{"compound": "gaseous TeMe(OtBu)", "system": "name: (tert-butoxo)(methyl)tellurium", "method": "binary-encounter-Bethe (BEB) theory on Hartree-Fock orbitals with an ωB97M-V threshold", "remark": "not checked against measurements", "k_ion (Maxwellian electrons, k_BT = 2 eV) [m³/s]": 9.3e-16, "k_ion (Maxwellian electrons, k_BT = 3 eV) [m³/s]": 5.5e-15, "k_ion (Maxwellian electrons, k_BT = 5 eV) [m³/s]": 3e-14, "k_ion (Maxwellian electrons, k_BT = 10 eV) [m³/s]": 1.4e-13}
{"compound": "gaseous LaO", "system": "name: lanthanum monoxide", "method": "binary-encounter-Bethe (BEB) theory on G0W0 levels//ωB97X-D3(BJ)", "remark": "not checked against measurements", "k_ion (Maxwellian electrons, k_BT = 2 eV) [m³/s]": 3.3e-15, "k_ion (Maxwellian electrons, k_BT = 3 eV) [m³/s]": 1.1e-14, "k_ion (Maxwellian electrons, k_BT = 5 eV) [m³/s]": 3.6e-14, "k_ion (Maxwellian electrons, k_BT = 10 eV) [m³/s]": 1.1e-13}
{"compound": "gaseous BrF", "system": "name: bromine monofluoride", "method": "binary-encounter-Bethe (BEB) theory on G0W0 levels//ωB97X-D3(BJ)", "remark": "not checked against measurements", "k_ion (Maxwellian electrons, k_BT = 2 eV) [m³/s]": 7.3e-17, "k_ion (Maxwellian electrons, k_BT = 3 eV) [m³/s]": 7.2e-16, "k_ion (Maxwellian electrons, k_BT = 5 eV) [m³/s]": 5.4e-15, "k_ion (Maxwellian electrons, k_BT = 10 eV) [m³/s]": 3.1e-14}
{"compound": "gaseous MoCpH(CO)3", "system": "name: tricarbonyl(cyclopentadienyl)hydridomolybdenum", "method": "binary-encounter-Bethe (BEB) theory on G0W0 levels//ωB97X-D3(BJ)", "remark": "not checked against measurements", "k_ion (Maxwellian electrons, k_BT = 2 eV) [m³/s]": 1.1e-15, "k_ion (Maxwellian electrons, k_BT = 3 eV) [m³/s]": 7e-15, "k_ion (Maxwellian electrons, k_BT = 5 eV) [m³/s]": 3.9e-14, "k_ion (Maxwellian electrons, k_BT = 10 eV) [m³/s]": 1.9e-13}
{"compound": "gaseous HfO2", "system": "name: hafnium dioxide", "method": "binary-encounter-Bethe (BEB) theory on G0W0 levels//ωB97X-D3(BJ)", "remark": "not checked against measurements", "k_ion (Maxwellian electrons, k_BT = 2 eV) [m³/s]": 4.2e-16, "k_ion (Maxwellian electrons, k_BT = 3 eV) [m³/s]": 3e-15, "k_ion (Maxwellian electrons, k_BT = 5 eV) [m³/s]": 1.7e-14, "k_ion (Maxwellian electrons, k_BT = 10 eV) [m³/s]": 7.4e-14}
{"compound": "gaseous ScHCl2", "system": "name: dichlorohydridoscandium", "method": "binary-encounter-Bethe (BEB) theory on G0W0 levels//ωB97X-D3(BJ)", "remark": "not checked against measurements", "k_ion (Maxwellian electrons, k_BT = 2 eV) [m³/s]": 2.4e-16, "k_ion (Maxwellian electrons, k_BT = 3 eV) [m³/s]": 2.3e-15, "k_ion (Maxwellian electrons, k_BT = 5 eV) [m³/s]": 1.6e-14, "k_ion (Maxwellian electrons, k_BT = 10 eV) [m³/s]": 8.3e-14}
{"compound": "gaseous [TaCl5]2", "system": "name: tantalum pentachloride dimer", "method": "binary-encounter-Bethe (BEB) theory on G0W0 levels//ωB97X-D3(BJ)", "remark": "not checked against measurements", "k_ion (Maxwellian electrons, k_BT = 2 eV) [m³/s]": 7.1e-16, "k_ion (Maxwellian electrons, k_BT = 3 eV) [m³/s]": 7.2e-15, "k_ion (Maxwellian electrons, k_BT = 5 eV) [m³/s]": 5.4e-14, "k_ion (Maxwellian electrons, k_BT = 10 eV) [m³/s]": 3e-13}
{"compound": "gaseous LaCl2(OEt)", "system": "name: dichloro(ethoxo)lanthanum", "method": "binary-encounter-Bethe (BEB) theory on Hartree-Fock orbitals with an ωB97M-V threshold", "remark": "not checked against measurements", "k_ion (Maxwellian electrons, k_BT = 2 eV) [m³/s]": 3.6e-16, "k_ion (Maxwellian electrons, k_BT = 3 eV) [m³/s]": 3.3e-15, "k_ion (Maxwellian electrons, k_BT = 5 eV) [m³/s]": 2.3e-14, "k_ion (Maxwellian electrons, k_BT = 10 eV) [m³/s]": 1.2e-13}
{"compound": "gaseous Pd(OAc)", "system": "name: (acetato)palladium", "method": "binary-encounter-Bethe (BEB) theory on G0W0 levels//ωB97X-D3(BJ)", "remark": "not checked against measurements", "k_ion (Maxwellian electrons, k_BT = 2 eV) [m³/s]": 4.5e-16, "k_ion (Maxwellian electrons, k_BT = 3 eV) [m³/s]": 3.4e-15, "k_ion (Maxwellian electrons, k_BT = 5 eV) [m³/s]": 2.1e-14, "k_ion (Maxwellian electrons, k_BT = 10 eV) [m³/s]": 1e-13}
{"compound": "gaseous Si(SiMe3)Cl3", "system": "name: trichloro(trimethylsilyl)silane", "method": "binary-encounter-Bethe (BEB) theory on G0W0 levels//ωB97X-D3(BJ)", "remark": "not checked against measurements", "k_ion (Maxwellian electrons, k_BT = 2 eV) [m³/s]": 4.8e-16, "k_ion (Maxwellian electrons, k_BT = 3 eV) [m³/s]": 4.6e-15, "k_ion (Maxwellian electrons, k_BT = 5 eV) [m³/s]": 3.4e-14, "k_ion (Maxwellian electrons, k_BT = 10 eV) [m³/s]": 1.8e-13}
{"compound": "gaseous La(allyl)3", "system": "name: tris(allyl)lanthanum", "method": "binary-encounter-Bethe (BEB) theory on Hartree-Fock orbitals with an ωB97M-V threshold", "remark": "not checked against measurements", "k_ion (Maxwellian electrons, k_BT = 2 eV) [m³/s]": 2e-15, "k_ion (Maxwellian electrons, k_BT = 3 eV) [m³/s]": 1.1e-14, "k_ion (Maxwellian electrons, k_BT = 5 eV) [m³/s]": 5.1e-14, "k_ion (Maxwellian electrons, k_BT = 10 eV) [m³/s]": 2.2e-13}
{"compound": "gaseous Co(NMe2)", "system": "name: (dimethylamido)cobalt", "method": "binary-encounter-Bethe (BEB) theory on G0W0 levels//ωB97X-D3(BJ)", "remark": "not checked against measurements; a ground state's spin is unsure; spin-contaminated", "k_ion (Maxwellian electrons, k_BT = 2 eV) [m³/s]": 9.4e-16, "k_ion (Maxwellian electrons, k_BT = 3 eV) [m³/s]": 5e-15, "k_ion (Maxwellian electrons, k_BT = 5 eV) [m³/s]": 2.4e-14, "k_ion (Maxwellian electrons, k_BT = 10 eV) [m³/s]": 1.1e-13}
{"compound": "gaseous Co(NH2)(chd)", "system": "name: amido(1,3-cyclohexadiene)cobalt", "method": "binary-encounter-Bethe (BEB) theory on Hartree-Fock orbitals with an ωB97M-V threshold", "remark": "not checked against measurements; its ionization threshold is unsure; a ground state's spin is unsure", "k_ion (Maxwellian electrons, k_BT = 2 eV) [m³/s]": 1.4e-15, "k_ion (Maxwellian electrons, k_BT = 3 eV) [m³/s]": 7.3e-15, "k_ion (Maxwellian electrons, k_BT = 5 eV) [m³/s]": 3.4e-14, "k_ion (Maxwellian electrons, k_BT = 10 eV) [m³/s]": 1.5e-13}
{"compound": "gaseous MgCp2(NH3)", "system": "name: amminebis(cyclopentadienyl)magnesium", "method": "binary-encounter-Bethe (BEB) theory on Hartree-Fock orbitals with an ωB97M-V threshold", "remark": "not checked against measurements", "k_ion (Maxwellian electrons, k_BT = 2 eV) [m³/s]": 2e-15, "k_ion (Maxwellian electrons, k_BT = 3 eV) [m³/s]": 1.1e-14, "k_ion (Maxwellian electrons, k_BT = 5 eV) [m³/s]": 5.2e-14, "k_ion (Maxwellian electrons, k_BT = 10 eV) [m³/s]": 2.2e-13}
{"compound": "gaseous BEt3", "system": "name: triethylborane", "method": "binary-encounter-Bethe (BEB) theory on G0W0 levels//ωB97X-D3(BJ)", "remark": "not checked against measurements", "k_ion (Maxwellian electrons, k_BT = 2 eV) [m³/s]": 3.5e-16, "k_ion (Maxwellian electrons, k_BT = 3 eV) [m³/s]": 3.4e-15, "k_ion (Maxwellian electrons, k_BT = 5 eV) [m³/s]": 2.5e-14, "k_ion (Maxwellian electrons, k_BT = 10 eV) [m³/s]": 1.4e-13}
{"compound": "gaseous As(SH)3", "system": "name: tris(sulfanyl)arsine", "method": "binary-encounter-Bethe (BEB) theory on G0W0 levels//ωB97X-D3(BJ)", "remark": "not checked against measurements", "k_ion (Maxwellian electrons, k_BT = 2 eV) [m³/s]": 7.7e-16, "k_ion (Maxwellian electrons, k_BT = 3 eV) [m³/s]": 5.6e-15, "k_ion (Maxwellian electrons, k_BT = 5 eV) [m³/s]": 3.2e-14, "k_ion (Maxwellian electrons, k_BT = 10 eV) [m³/s]": 1.4e-13}
{"compound": "gaseous MnCp(CO)2(PH3)", "system": "name: dicarbonyl(cyclopentadienyl)(phosphine)manganese", "method": "binary-encounter-Bethe (BEB) theory on G0W0 levels//ωB97X-D3(BJ)", "remark": "not checked against measurements", "k_ion (Maxwellian electrons, k_BT = 2 eV) [m³/s]": 1.2e-15, "k_ion (Maxwellian electrons, k_BT = 3 eV) [m³/s]": 7.1e-15, "k_ion (Maxwellian electrons, k_BT = 5 eV) [m³/s]": 3.9e-14, "k_ion (Maxwellian electrons, k_BT = 10 eV) [m³/s]": 1.9e-13}
{"compound": "gaseous MgBr(OH)", "system": "name: bromo(hydroxo)magnesium", "method": "binary-encounter-Bethe (BEB) theory on G0W0 levels//ωB97X-D3(BJ)", "remark": "not checked against measurements", "k_ion (Maxwellian electrons, k_BT = 2 eV) [m³/s]": 3e-16, "k_ion (Maxwellian electrons, k_BT = 3 eV) [m³/s]": 2.5e-15, "k_ion (Maxwellian electrons, k_BT = 5 eV) [m³/s]": 1.5e-14, "k_ion (Maxwellian electrons, k_BT = 10 eV) [m³/s]": 7.3e-14}
{"compound": "gaseous N2F2", "system": "name: difluorodiazene", "method": "binary-encounter-Bethe (BEB) theory on Hartree-Fock orbitals with an ωB97M-V threshold", "remark": "not checked against measurements", "k_ion (Maxwellian electrons, k_BT = 2 eV) [m³/s]": 1e-17, "k_ion (Maxwellian electrons, k_BT = 3 eV) [m³/s]": 1.7e-16, "k_ion (Maxwellian electrons, k_BT = 5 eV) [m³/s]": 2e-15}
{"compound": "gaseous PCl2(NiPr2)", "system": "name: dichloro(diisopropylamino)phosphine", "method": "binary-encounter-Bethe (BEB) theory on Hartree-Fock orbitals with an ωB97M-V threshold", "remark": "not checked against measurements", "k_ion (Maxwellian electrons, k_BT = 2 eV) [m³/s]": 5.2e-16, "k_ion (Maxwellian electrons, k_BT = 3 eV) [m³/s]": 4.4e-15, "k_ion (Maxwellian electrons, k_BT = 5 eV) [m³/s]": 3.1e-14, "k_ion (Maxwellian electrons, k_BT = 10 eV) [m³/s]": 1.7e-13}
{"compound": "gaseous Rh(cod)", "system": "name: (1,5-cyclooctadiene)rhodium", "method": "binary-encounter-Bethe (BEB) theory on G0W0 levels//ωB97X-D3(BJ)", "remark": "not checked against measurements", "k_ion (Maxwellian electrons, k_BT = 2 eV) [m³/s]": 2.6e-15, "k_ion (Maxwellian electrons, k_BT = 3 eV) [m³/s]": 1.3e-14, "k_ion (Maxwellian electrons, k_BT = 5 eV) [m³/s]": 6.2e-14, "k_ion (Maxwellian electrons, k_BT = 10 eV) [m³/s]": 2.6e-13}
{"compound": "gaseous W(CO)5(PMe3)", "system": "name: pentacarbonyl(trimethylphosphine)tungsten", "method": "binary-encounter-Bethe (BEB) theory on Hartree-Fock orbitals with an ωB97M-V threshold", "remark": "not checked against measurements", "k_ion (Maxwellian electrons, k_BT = 2 eV) [m³/s]": 1.7e-15, "k_ion (Maxwellian electrons, k_BT = 3 eV) [m³/s]": 8.8e-15, "k_ion (Maxwellian electrons, k_BT = 5 eV) [m³/s]": 4.3e-14, "k_ion (Maxwellian electrons, k_BT = 10 eV) [m³/s]": 2e-13}
{"compound": "gaseous YBr2", "system": "name: yttrium dibromide", "method": "binary-encounter-Bethe (BEB) theory on G0W0 levels//ωB97X-D3(BJ)", "remark": "not checked against measurements", "k_ion (Maxwellian electrons, k_BT = 2 eV) [m³/s]": 1.3e-15, "k_ion (Maxwellian electrons, k_BT = 3 eV) [m³/s]": 7.1e-15, "k_ion (Maxwellian electrons, k_BT = 5 eV) [m³/s]": 3.4e-14, "k_ion (Maxwellian electrons, k_BT = 10 eV) [m³/s]": 1.3e-13}
{"compound": "gaseous Ga(O)Me", "system": "name: methyloxogallium", "method": "binary-encounter-Bethe (BEB) theory on G0W0 levels//ωB97X-D3(BJ)", "remark": "not checked against measurements", "k_ion (Maxwellian electrons, k_BT = 2 eV) [m³/s]": 2.5e-16, "k_ion (Maxwellian electrons, k_BT = 3 eV) [m³/s]": 1.9e-15, "k_ion (Maxwellian electrons, k_BT = 5 eV) [m³/s]": 1.1e-14, "k_ion (Maxwellian electrons, k_BT = 10 eV) [m³/s]": 5.6e-14}
{"compound": "gaseous YCl2(NEtMe)", "system": "name: dichloro(ethylmethylamido)yttrium", "method": "binary-encounter-Bethe (BEB) theory on G0W0 levels//ωB97X-D3(BJ)", "remark": "not checked against measurements", "k_ion (Maxwellian electrons, k_BT = 2 eV) [m³/s]": 6.5e-16, "k_ion (Maxwellian electrons, k_BT = 3 eV) [m³/s]": 5.2e-15, "k_ion (Maxwellian electrons, k_BT = 5 eV) [m³/s]": 3.3e-14, "k_ion (Maxwellian electrons, k_BT = 10 eV) [m³/s]": 1.7e-13}
{"compound": "gaseous SiHFClBr", "system": "name: bromochlorofluorosilane", "method": "binary-encounter-Bethe (BEB) theory on G0W0 levels//ωB97X-D3(BJ)", "remark": "not checked against measurements", "k_ion (Maxwellian electrons, k_BT = 2 eV) [m³/s]": 1.7e-16, "k_ion (Maxwellian electrons, k_BT = 3 eV) [m³/s]": 1.7e-15, "k_ion (Maxwellian electrons, k_BT = 5 eV) [m³/s]": 1.3e-14, "k_ion (Maxwellian electrons, k_BT = 10 eV) [m³/s]": 7.4e-14}
{"compound": "gaseous Au(CNMe)", "system": "name: (methyl isocyanide)gold", "method": "binary-encounter-Bethe (BEB) theory on G0W0 levels//ωB97X-D3(BJ)", "remark": "not checked against measurements", "k_ion (Maxwellian electrons, k_BT = 2 eV) [m³/s]": 1.4e-15, "k_ion (Maxwellian electrons, k_BT = 3 eV) [m³/s]": 6.7e-15, "k_ion (Maxwellian electrons, k_BT = 5 eV) [m³/s]": 3e-14, "k_ion (Maxwellian electrons, k_BT = 10 eV) [m³/s]": 1.2e-13}
{"compound": "gaseous As(SiH3)3", "system": "name: tris(silyl)arsine", "method": "binary-encounter-Bethe (BEB) theory on G0W0 levels//ωB97X-D3(BJ)", "remark": "not checked against measurements", "k_ion (Maxwellian electrons, k_BT = 2 eV) [m³/s]": 6.6e-16, "k_ion (Maxwellian electrons, k_BT = 3 eV) [m³/s]": 5.2e-15, "k_ion (Maxwellian electrons, k_BT = 5 eV) [m³/s]": 3.2e-14, "k_ion (Maxwellian electrons, k_BT = 10 eV) [m³/s]": 1.5e-13}
{"compound": "gaseous CH2FCF2", "system": "name: 1,1,2-trifluoroethyl radical", "method": "binary-encounter-Bethe (BEB) theory on G0W0 levels//ωB97X-D3(BJ)", "remark": "not checked against measurements", "k_ion (Maxwellian electrons, k_BT = 2 eV) [m³/s]": 5.3e-17, "k_ion (Maxwellian electrons, k_BT = 3 eV) [m³/s]": 5.4e-16, "k_ion (Maxwellian electrons, k_BT = 5 eV) [m³/s]": 4.7e-15, "k_ion (Maxwellian electrons, k_BT = 10 eV) [m³/s]": 3.4e-14}
{"compound": "gaseous Se(SH)2", "system": "name: bis(sulfanyl)selenium", "method": "binary-encounter-Bethe (BEB) theory on G0W0 levels//ωB97X-D3(BJ)", "remark": "not checked against measurements", "k_ion (Maxwellian electrons, k_BT = 2 eV) [m³/s]": 6e-16, "k_ion (Maxwellian electrons, k_BT = 3 eV) [m³/s]": 4.3e-15, "k_ion (Maxwellian electrons, k_BT = 5 eV) [m³/s]": 2.5e-14, "k_ion (Maxwellian electrons, k_BT = 10 eV) [m³/s]": 1.1e-13}
{"compound": "gaseous TaCl5(PMe3)", "system": "name: pentachloro(trimethylphosphine)tantalum", "method": "binary-encounter-Bethe (BEB) theory on G0W0 levels//ωB97X-D3(BJ)", "remark": "not checked against measurements", "k_ion (Maxwellian electrons, k_BT = 2 eV) [m³/s]": 7.7e-16, "k_ion (Maxwellian electrons, k_BT = 3 eV) [m³/s]": 7e-15, "k_ion (Maxwellian electrons, k_BT = 5 eV) [m³/s]": 4.9e-14, "k_ion (Maxwellian electrons, k_BT = 10 eV) [m³/s]": 2.5e-13}
{"compound": "gaseous PdCl2(tmeda)", "system": "name: dichloro(tetramethylethylenediamine)palladium", "method": "binary-encounter-Bethe (BEB) theory on G0W0 levels//ωB97X-D3(BJ)", "remark": "not checked against measurements", "k_ion (Maxwellian electrons, k_BT = 2 eV) [m³/s]": 1.5e-15, "k_ion (Maxwellian electrons, k_BT = 3 eV) [m³/s]": 1e-14, "k_ion (Maxwellian electrons, k_BT = 5 eV) [m³/s]": 5.7e-14, "k_ion (Maxwellian electrons, k_BT = 10 eV) [m³/s]": 2.7e-13}